adsorbate-free Nb(110) surface, ordered monolayer of the amine C12H27N (R-NH2 → RNH2*, R = dodecyl)
functional: optB88-vdW on rev-vdW-DF2 geometries
remark: this kind of calculation missed its lab check
packing density with the lowest energy per molecule among 3.72, 4.34 and 5.21: 3.72 molecules/nm²

clean (-111) facet of m-HfO2, ligand transfer O* + GeF4 → O-GeF3* + F*, which hands F to a top Hf atom (originally bonded to 6 O), periodic surface cell, 1.31 nm² in area
functional: RPBE//r²SCAN+rVV10
remark: not checked against measurements; the ligand ends on another atom
E_rxn at the lowest-energy site found, separated reactants → product: -1.17 eV